Ba₄La₄SbAs₃ (space group Amm2, #38) was studied in PBEsol (remark: doubtful: it relaxed to a cell whose proportions differ from the given one's by over 8%), where its heat of formation equals -0.94 eV/atom. Within HSE06, a neutral gallium-on-antimony antisite defect (site 4 of 6) in InGaAl₄Sb₆ (space group Pm, #6) (48-atom supercell, referenced to the pure elements) (remark: doubtful: it includes the strain energy of another functional's geometry) is found to have an E_form of 2.42 eV. A neutral titanium-on-niobium antisite defect (next to 4 Cu, 8 Nb and 2 Ti) in TiNb₂Cu (space group P4mm, #99) (32-atom supercell, referenced to the pure elements) was studied in PBEsol, where its E_form equals -0.23 eV. Within HISS, the (010) surface of K2HOCl (space group P21/m) (8.3 Å film) is found to have an IP of 6.57 eV. Mn4AuSiC2 (space group P-6m2) was studied in r²SCAN+rVV10, where its N(E) within ~0.4 eV of EF equals 0.419 states/eV per atom, its electron spin polarization in an energy window around EF equals -39.12 % and its largest single-site spin moment (m_max) equals 2.648 μB. Within HSE06, the (11-20) surface of In3Al2P4Sb (space group R3m) (4.1 Å film) is found to have a mean NN distance of 2.425 Å, an extent of the slab's atomic coordinates along the surface normal of 2.958 Å and a shortest interatomic distance d_min of 2.292 Å. The (100) surface of LaRu2Si2N (space group I4/mmm) (6.1 Å film) was studied in PBEsol, where its surface energy γ equals 2.11 J/m^2. Within HSE06, I substituting for Te in Ba2AuTe2F2 (space group P-4m2) (1 in 8) is found to have a N(E) within ~0.4 eV of EF of 0.315 states/eV per atom. Pb₃Sn₂Se₅ (space group R-3m, #166) was studied in HSE06, where its calculated minimum direct energy gap equals 0.343 eV. Within r²SCAN, PtAu₄Ag (space group Cmc2₁, #36) is found to have a calculated bandgap of 0.00 eV. Ni₄ZrTi₃ (space group I4/mmm, #139) was studied in EAM (force field) (remark: doubtful), where its volume equals 14.4 Å^3/atom. CdSn₃Se₄ (10-10) (space group R-3m, #166) (4.8 Å thick film) was studied in HSE06, where its calculated bandgap equals 0.80 eV.